A-gadolinium sesquioxide (0001) surface, 17.5 Å thick layer | LDA (remark: doubtful: it includes the strain energy of another functional's geometry) | surface energy per unit area 1.10 J/m^2
orthorhombic MoIr2 (010) surface in Cmcm, 14.3 Å thick layer | r²SCAN | surface energy per unit area 3.41 J/m^2
AgCu2 in I4/mmm, (110) surface, 9.6 Å film | r²SCAN | N(E) within ~0.2 eV of E_F 0.254 states/eV per atom
orthorhombic Ba2P in Cmce, S_P defect, site fraction 1/8 | PET-OMat-S (machine-learned potential) | energy of substitution -1.45 eV
Ca2ScCu9 in C2/m, (100) surface, 12.2 Å film | vdW-DF2 (remark: doubtful: it includes the strain energy of another functional's geometry) | surface energy per unit area 0.60 J/m^2
cubic YPo (001) surface in Fm-3m, 9.4 Å thick layer | PBEsol (remark: doubtful) | vacuum work function 2.97 eV
triclinic ordered Ge3.5Si3.5C in P1, In_Si defect (site 2 of 7), site fraction 1/14 | PBEsol (remark: doubtful) | energy of substitution 1.11 eV
tetragonal Hg7STe6 in I-4m2, Sb_Hg defect (site 4 of 4), site fraction 1/14 | HSE06 (remark: doubtful) | energy of substitution 1.92 eV
orthorhombic Y3ZrAs4 in Cmmm, P_As defect (next to 4 Y and 2 Zr), site fraction 1/16 | MS0 | N(E) within ~0.4 eV of E_F 0.243 states/eV per atom
B2 NiMn | optB88-vdW | N(E) within ~0.4 eV of E_F 0.787 states/eV per atom | spin polarization P close to the Fermi level -47.20 % | maximum spin magnetic moment on a single atom 3.468 μB
tetragonal Zr4CoAg (110) surface in P4/mmm, 9.0 Å thick layer | vdW-DF-C09 | total magnetic moment per atom 0.00 μB per atom
monoclinic NiAu5In4 (010) surface in C2/m, 8.0 Å thick layer | HISS | vacuum work function 4.38 eV
tetragonal HfNb2Si2 (100) surface in P4/mbm, 10.2 Å thick layer | MS0 | calculated band gap E_g 0.00 eV
trigonal Cd3HgS2Te2 (11-20) surface in P3m1, 6.5 Å thick layer | BEEF-vdW (remark: doubtful: it includes the strain energy of another functional's geometry) | surface energy per unit area 0.21 J/m^2
orthorhombic La2AlSi in Pmc21, neutral Al_La defect (7-fold site), 32-atom simulation cell | r²SCAN | N(E) within ~0.4 eV of E_F 0.755 states/eV per atom
tetragonal BaIrPdIn2 (100) surface in P4/nmm, 9.3 Å thick layer | vdW-DF2 | N(E) within ~0.2 eV of E_F 0.586 states/eV per atom